Computed values

Compound & Symmetry & System & Functional & Remark & Specific surface energy [J/m2] \\
\hline
(100)-oriented tetragonal GaS3Y4 surface & I4/mmm, #139 & - & r2SCAN & - & 0.76 \\
(0001)-oriented rhombohedral CuS2Zn surface & R3m, #160 & - & r2SCAN & - & 0.53 \\
(011)-oriented orthorhombic BiGa2KNaSb7 surface & Pmn2_1, #31 & - & r2SCAN+rVV10 & may be polar & 0.57 \\
Na2CaCrRe2B6P12 & Cm & (001) surface, no spin & r2SCAN & may be polar & 1.78 \\